{"formula": "Zn2ZrF8", "sg": "C2/m", "case": "(0 0 1) face, 8.5 Å thick", "xc": "vdW-DF3-opt2", "remark": "doubtful: it includes the strain energy of another functional's geometry", "E_surf [J/m²]": 0.21}
{"formula": "Y2Sc4O9", "sg": "Cm", "case": "S_O (site 7 of 9), x_S = 11.1%", "xc": "HSE12s", "calculated widest band gap in the vicinity of the Fermi level [eV]": 3.270, "calculated gap between the highest occupied and lowest unoccupied levels [eV]": 3.270}
{"formula": "Ba2WO5", "sg": "Pnma", "case": "Mn_W, 1/4 substitution", "xc": "optB88-vdW", "net magnetic moment of the simulation cell (spin only) [μB]": 1, "largest on-site spin moment [μB]": 0.946}
{"formula": "ordered AgTe0.5S1.5", "sg": "Cc", "case": "(0 1 0) face, 11.4 Å thick", "xc": "r²SCAN+D3(BJ)-ATM+SOC", "remark": "doubtful: it includes the strain energy of another functional's geometry", "E_surf [J/m²]": 0.38}
{"formula": "ZrPdSi", "sg": "P-62m", "case": "(10-10) surface, 11.4 Å film", "xc": "PBEsol", "WF [eV]": 3.33}
{"formula": "ordered Mg0.4Cd0.6Se0.4Te0.6", "sg": "Imm2", "case": "(1 0 0) face, 4.5 Å thick", "xc": "r²SCAN+rVV10", "remark": "doubtful: it includes the strain energy of another functional's geometry", "E_surf [J/m²]": 0.38}
{"formula": "InGaSe3", "sg": "C2/m", "case": "Hg substituting for Ga, 1 in 6", "xc": "HSE06+D3(BJ)", "calculated widest band gap in the vicinity of the Fermi level [eV]": 1.048, "calculated gap between the highest occupied and lowest unoccupied levels [eV]": 0.000}
{"formula": "Sc2Zn3Si", "sg": "Fmmm", "case": "V_Sc^× (next to 2 Sc, 4 Si and 8 Zn), vs. pure elements, 36 atoms/cell", "xc": "r²SCAN+D3(BJ)-ATM", "formation energy [eV]": 2.80}
{"formula": "VOF3", "sg": "Cmc21", "case": "ultrathin sheet, 1 ML", "xc": "rVV10", "calculated band gap [eV]": 3.05}
{"formula": "Zr6PtPd", "sg": "Pm-3", "case": "Ti_Zr, 1/24 substitution", "xc": "PBEsol", "substitution energy [eV]": 0.07}
{"formula": "SrHN", "sg": "I4mm", "xc": "LDA", "remark": "doubtful: it includes the strain energy of another functional's geometry", "enthalpy of formation [eV per atom]": -0.94}
{"formula": "Cu6GaO8", "sg": "I4/mmm", "case": "Au substituting for Cu, 1 in 12", "xc": "PBEsol", "substitution energy [eV]": 1.33}
{"formula": "Nb4CrN5", "sg": "I4/m", "xc": "r2SCAN", "magnetization M [μ_B/atom]": 0.27}
{"formula": "Sc5HfCu4", "sg": "P4/mmm", "case": "Ta_Hf, 1/4 substitution", "xc": "rev-vdW-DF2", "electronic density of states near the Fermi level (within about 0.4 eV) [states/eV per atom]": 0.948}
{"formula": "Y4AsPSe2", "sg": "P2/m", "case": "Te_P, 1/4 substitution", "xc": "r²SCAN+SOC", "electronic density of states near the Fermi level (within about 0.4 eV) [states/eV per atom]": 0.329}
{"formula": "orthorhombic MnAl6", "xc": "LDA", "electronic density of states near the Fermi level (within about 0.4 eV) [states/eV per atom]": 0.327}
{"formula": "ordered MgSiP1.5As0.5", "sg": "C2", "case": "S_P (site 1 of 2), x_S = 6.67%", "xc": "LMBJ", "calculated widest band gap in the vicinity of the Fermi level [eV]": 1.995, "calculated gap between the highest occupied and lowest unoccupied levels [eV]": 0.000}
{"formula": "LaCu3Ge2", "sg": "P63/mmc", "xc": "HSE06", "electronic density of states near the Fermi level (within about 0.4 eV) [states/eV per atom]": 0.332}
{"formula": "monoclinic BaIrO3", "sg": "C2/m", "xc": "LDA", "electronic density of states near the Fermi level (within about 0.4 eV) [states/eV per atom]": 0.510}
{"formula": "InBi", "sg": "P4/nmm", "case": "Ge_In, 1/16 substitution", "xc": "PBEsol", "substitution energy [eV]": 0.42}
{"formula": "InGeTe3", "sg": "P21/m", "xc": "r2SCAN", "enthalpy of formation [eV per atom]": -0.16}
{"formula": "AgCu3Al2", "sg": "P3m1", "xc": "PBEsol", "lowest zone-centre optic mode frequency (negative when imaginary) [cm⁻¹]": 52.15}
{"formula": "Ti4AlN3 MAX phase", "xc": "r2SCAN", "enthalpy of formation [eV per atom]": -1.65}
{"formula": "TiAl", "sg": "Pmma", "experimental value": "TiAl (phase not stated): band gap 0 eV (metallic, no gap)", "xc": "HSE06", "calculated band gap [eV]": 0.00}